Crystal & System & Method & Remark & Result \\
\hline
isolated neutral He–Pt diatomic system & lowest electronic state found, relative to the separate atoms & scalar-relativistic r2SCAN & not checked against measurements & interaction energy (0.1 Å apart) 9526.5 eV; interaction energy (0.125 Å apart) 6493.2 eV; interaction energy (0.15 Å apart) 4621.5 eV; interaction energy (0.2 Å apart) 2554.7 eV; interaction energy (0.25 Å apart) 1558.2 eV; interaction energy (0.3 Å apart) 1022.8 eV \\
isolated neutral Be–Lu diatomic system & lowest electronic state found, relative to the separate atoms & scalar-relativistic r2SCAN & not checked against measurements & interaction energy (0.15 Å apart) 8512.9 eV; interaction energy (0.2 Å apart) 4702.7 eV; interaction energy (0.25 Å apart) 2841.5 eV; interaction energy (0.3 Å apart) 1844.7 eV; interaction energy (0.35 Å apart) 1255.0 eV; interaction energy (0.4 Å apart) 877.2 eV \\
isolated neutral Zn–Ga diatomic system & lowest electronic state found, relative to the separate atoms & scalar-relativistic r2SCAN & not checked against measurements & interaction energy (2 Å apart) 0.636 eV; interaction energy (2.2 Å apart) -0.147 eV; interaction energy (2.4 Å apart) -0.429 eV \\
isolated neutral C–Br diatomic system & lowest electronic state found, relative to the separate atoms & scalar-relativistic LDA & not checked against measurements & interaction energy (0.125 Å apart) 9928.0 eV; interaction energy (0.15 Å apart) 7150.9 eV; interaction energy (0.2 Å apart) 4093.4 eV; interaction energy (0.25 Å apart) 2606.2 eV; interaction energy (0.3 Å apart) 1783.1 eV; interaction energy (0.35 Å apart) 1238.8 eV \\
isolated neutral Be–La diatomic system & lowest electronic state found, relative to the separate atoms & scalar-relativistic MP2 & not checked against measurements & interaction energy (1.6 Å apart) 5.526 eV; interaction energy (2 Å apart) 1.043 eV; interaction energy (2.2 Å apart) 0.167 eV; interaction energy (2.4 Å apart) -0.201 eV \\
isolated neutral S–Y diatomic system & lowest electronic state found, relative to the separate atoms & scalar-relativistic r2SCAN & not checked against measurements & interaction energy (1.8 Å apart) -1.296 eV; interaction energy (2 Å apart) -4.539 eV \\
an isolated pair of neutral Li and Cl atoms & lowest electronic state found, relative to the separate atoms & scalar-relativistic MP2 & not checked against measurements; less sure, as one determinant describes the pair poorly & interaction energy (0.05 Å apart) 10454.8 eV; interaction energy (0.07 Å apart) 6681.2 eV; interaction energy (0.1 Å apart) 3984.5 eV \\
F + F system (two neutral atoms in free space) & lowest electronic state found, relative to the separate atoms & scalar-relativistic PBE0 & not checked against measurements & interaction energy (0.3 Å apart) 861.3 eV; interaction energy (0.35 Å apart) 596.1 eV; interaction energy (0.4 Å apart) 417.2 eV; interaction energy (0.45 Å apart) 294.8 eV; interaction energy (0.5 Å apart) 210.5 eV; interaction energy (0.6 Å apart) 108.9 eV \\
isolated neutral Ne–Ga diatomic system & lowest electronic state found, relative to the separate atoms & scalar-relativistic Hartree-Fock & not checked against measurements & interaction energy (0.15 Å apart) 10390.6 eV; interaction energy (0.2 Å apart) 5946.0 eV; interaction energy (0.25 Å apart) 3799.2 eV; interaction energy (0.3 Å apart) 2512.8 eV; interaction energy (0.35 Å apart) 1693.5 eV; interaction energy (0.4 Å apart) 1177.9 eV \\
isolated neutral Nb–I diatomic system & lowest electronic state found, relative to the separate atoms & scalar-relativistic PBE0 & not checked against measurements & interaction energy (1.4 Å apart) 56.50 eV; interaction energy (1.5 Å apart) 37.48 eV; interaction energy (1.6 Å apart) 24.30 eV; interaction energy (1.8 Å apart) 9.183 eV; interaction energy (2 Å apart) 1.858 eV; interaction energy (2.2 Å apart) -1.546 eV \\
isolated neutral Na–Ta diatomic system & lowest electronic state found, relative to the separate atoms & scalar-relativistic r2SCAN & not checked against measurements & interaction energy (0.25 Å apart) 7661.5 eV; interaction energy (0.3 Å apart) 4896.4 eV; interaction energy (0.35 Å apart) 3246.4 eV; interaction energy (0.4 Å apart) 2243.9 eV; interaction energy (0.45 Å apart) 1601.1 eV; interaction energy (0.5 Å apart) 1164.3 eV \\
isolated neutral P–Zr diatomic system & lowest electronic state found, relative to the separate atoms & scalar-relativistic Hartree-Fock & not checked against measurements & interaction energy (1.1 Å apart) 76.96 eV; interaction energy (1.2 Å apart) 50.36 eV; interaction energy (1.3 Å apart) 33.26 eV; interaction energy (1.4 Å apart) 21.67 eV; interaction energy (1.5 Å apart) 14.07 eV; interaction energy (1.6 Å apart) 8.789 eV \\
isolated neutral Cs–Lu diatomic system & lowest electronic state found, relative to the separate atoms & scalar-relativistic Hartree-Fock & not checked against measurements & interaction energy (0.9 Å apart) 478.2 eV; interaction energy (1 Å apart) 313.1 eV; interaction energy (1.1 Å apart) 210.2 eV; interaction energy (1.2 Å apart) 144.3 eV; interaction energy (1.3 Å apart) 100.6 eV; interaction energy (1.4 Å apart) 70.92 eV \\
an isolated pair of neutral Al and Ta atoms & lowest electronic state found, relative to the separate atoms & scalar-relativistic ωB97M-V & not checked against measurements; lacks spin-orbit coupling, which matters here & interaction energy (0.9 Å apart) 176.5 eV; interaction energy (1 Å apart) 115.4 eV; interaction energy (1.1 Å apart) 74.62 eV; interaction energy (1.2 Å apart) 48.54 eV; interaction energy (1.3 Å apart) 31.79 eV; interaction energy (1.4 Å apart) 20.94 eV \\
isolated neutral He–Re diatomic system & lowest electronic state found, relative to the separate atoms & scalar-relativistic CCSD(T) & not checked against measurements; lacks spin-orbit coupling, which matters here & interaction energy (1.2 Å apart) 8.761 eV; interaction energy (1.3 Å apart) 6.029 eV; interaction energy (1.4 Å apart) 4.443 eV; interaction energy (1.5 Å apart) 3.449 eV; interaction energy (1.6 Å apart) 2.563 eV; interaction energy (1.8 Å apart) 1.540 eV \\
isolated neutral O–Cd diatomic system & lowest electronic state found, relative to the separate atoms & scalar-relativistic PBE0 & not checked against measurements & interaction energy (0.5 Å apart) 778.7 eV; interaction energy (0.6 Å apart) 427.2 eV; interaction energy (0.7 Å apart) 244.7 eV; interaction energy (0.8 Å apart) 145.9 eV; interaction energy (0.9 Å apart) 89.14 eV; interaction energy (1 Å apart) 54.79 eV \\
isolated neutral Mn–Zr diatomic system & lowest electronic state found, relative to the separate atoms & scalar-relativistic LDA & not checked against measurements & interaction energy (2 Å apart) -4.231 eV \\
isolated neutral Br–Os diatomic system & lowest electronic state found, relative to the separate atoms & scalar-relativistic LDA & not checked against measurements & interaction energy (0.35 Å apart) 9050.9 eV; interaction energy (0.4 Å apart) 6201.7 eV; interaction energy (0.45 Å apart) 4374.6 eV; interaction energy (0.5 Å apart) 3122.3 eV; interaction energy (0.6 Å apart) 1631.1 eV; interaction energy (0.7 Å apart) 915.6 eV \\
an isolated pair of neutral Fe and Ge atoms & lowest electronic state found, relative to the separate atoms & scalar-relativistic r2SCAN & not checked against measurements & interaction energy (0.6 Å apart) 712.6 eV; interaction energy (0.7 Å apart) 425.6 eV; interaction energy (0.8 Å apart) 258.9 eV; interaction energy (0.9 Å apart) 157.6 eV; interaction energy (1 Å apart) 96.44 eV; interaction energy (1.1 Å apart) 59.09 eV \\
an isolated pair of neutral Br and Zr atoms & lowest electronic state found, relative to the separate atoms & scalar-relativistic ωB97M-V & not checked against measurements & interaction energy (0.7 Å apart) 678.1 eV; interaction energy (0.8 Å apart) 422.0 eV; interaction energy (0.9 Å apart) 274.1 eV; interaction energy (1 Å apart) 181.2 eV; interaction energy (1.1 Å apart) 121.2 eV; interaction energy (1.2 Å apart) 81.55 eV \\
isolated neutral Ag–Pt diatomic system & lowest electronic state found, relative to the separate atoms & scalar-relativistic PBE0 & not checked against measurements & interaction energy (0.4 Å apart) 8140.3 eV; interaction energy (0.45 Å apart) 5647.9 eV; interaction energy (0.5 Å apart) 4037.0 eV; interaction energy (0.6 Å apart) 2213.6 eV; interaction energy (0.7 Å apart) 1269.7 eV; interaction energy (0.8 Å apart) 741.6 eV \\
isolated neutral Si–Mo diatomic system & lowest electronic state found, relative to the separate atoms & scalar-relativistic r2SCAN & not checked against measurements & interaction energy (0.2 Å apart) 10745.6 eV; interaction energy (0.25 Å apart) 6584.1 eV; interaction energy (0.3 Å apart) 4300.5 eV; interaction energy (0.35 Å apart) 2974.6 eV; interaction energy (0.4 Å apart) 2144.5 eV; interaction energy (0.45 Å apart) 1552.5 eV \\
isolated neutral N–Rb diatomic system & lowest electronic state found, relative to the separate atoms & scalar-relativistic CCSD(T) & not checked against measurements & interaction energy (0.15 Å apart) 8686.9 eV; interaction energy (0.2 Å apart) 5034.7 eV; interaction energy (0.25 Å apart) 3261.1 eV; interaction energy (0.3 Å apart) 2187.2 eV; interaction energy (0.35 Å apart) 1497.9 eV; interaction energy (0.4 Å apart) 1055.2 eV \\
isolated neutral Sr–W diatomic system & lowest electronic state found, relative to the separate atoms & scalar-relativistic MP2 & not checked against measurements; lacks spin-orbit coupling, which matters here & interaction energy (1.1 Å apart) 142.6 eV; interaction energy (1.2 Å apart) 91.58 eV; interaction energy (1.3 Å apart) 59.51 eV; interaction energy (1.4 Å apart) 38.66 eV; interaction energy (1.5 Å apart) 24.57 eV; interaction energy (1.6 Å apart) 15.41 eV \\
isolated neutral B–Co diatomic system & lowest electronic state found, relative to the separate atoms & scalar-relativistic ωB97M-V & not checked against measurements & interaction energy (0.1 Å apart) 9644.3 eV; interaction energy (0.125 Å apart) 6728.8 eV; interaction energy (0.15 Å apart) 4909.7 eV; interaction energy (0.2 Å apart) 2816.0 eV; interaction energy (0.25 Å apart) 1729.0 eV; interaction energy (0.3 Å apart) 1125.1 eV \\
isolated neutral As–Hf diatomic system & lowest electronic state found, relative to the separate atoms & scalar-relativistic LDA & not checked against measurements; lacks spin-orbit coupling, which matters here & interaction energy (1 Å apart) 179.7 eV; interaction energy (1.1 Å apart) 112.8 eV; interaction energy (1.2 Å apart) 71.34 eV; interaction energy (1.3 Å apart) 45.20 eV; interaction energy (1.4 Å apart) 28.37 eV; interaction energy (1.5 Å apart) 16.80 eV \\
an isolated pair of neutral N and Co atoms & lowest electronic state found, relative to the separate atoms & scalar-relativistic Hartree-Fock & not checked against measurements & interaction energy (0.4 Å apart) 767.6 eV; interaction energy (0.45 Å apart) 551.4 eV; interaction energy (0.5 Å apart) 391.4 eV; interaction energy (0.6 Å apart) 198.1 eV; interaction energy (0.7 Å apart) 105.6 eV; interaction energy (0.8 Å apart) 59.85 eV \\
an isolated pair of neutral As and Os atoms & lowest electronic state found, relative to the separate atoms & scalar-relativistic MP2 & not checked against measurements; lacks spin-orbit coupling, which matters here & interaction energy (1 Å apart) 193.8 eV; interaction energy (1.1 Å apart) 121.5 eV; interaction energy (1.2 Å apart) 75.51 eV; interaction energy (1.3 Å apart) 46.67 eV; interaction energy (1.4 Å apart) 27.99 eV; interaction energy (1.5 Å apart) 15.43 eV \\
an isolated pair of neutral Sb and Hg atoms & lowest electronic state found, relative to the separate atoms & scalar-relativistic LDA & not checked against measurements & interaction energy (1.5 Å apart) 38.01 eV; interaction energy (1.6 Å apart) 24.43 eV; interaction energy (1.8 Å apart) 9.731 eV; interaction energy (2 Å apart) 3.460 eV; interaction energy (2.2 Å apart) 0.912 eV; interaction energy (2.4 Å apart) 0.027 eV \\
isolated neutral Ti–Cs diatomic system & lowest electronic state found, relative to the separate atoms & scalar-relativistic PBE0 & not checked against measurements & interaction energy (0.3 Å apart) 7710.9 eV; interaction energy (0.35 Å apart) 5214.9 eV; interaction energy (0.4 Å apart) 3676.7 eV; interaction energy (0.45 Å apart) 2679.5 eV; interaction energy (0.5 Å apart) 1969.1 eV; interaction energy (0.6 Å apart) 1084.6 eV \\
isolated neutral Cd–Xe diatomic system & lowest electronic state found, relative to the separate atoms & scalar-relativistic LDA & not checked against measurements & interaction energy (2.4 Å apart) 1.788 eV; interaction energy (2.6 Å apart) 0.906 eV; interaction energy (2.8 Å apart) 0.428 eV; interaction energy (3 Å apart) 0.171 eV; interaction energy (3.25 Å apart) 0.015 eV; interaction energy (3.5 Å apart) -0.046 eV \\
isolated neutral Ni–Nb diatomic system & lowest electronic state found, relative to the separate atoms & scalar-relativistic CCSD(T) & not checked against measurements & interaction energy (1.6 Å apart) 2.404 eV; interaction energy (1.8 Å apart) -0.023 eV \\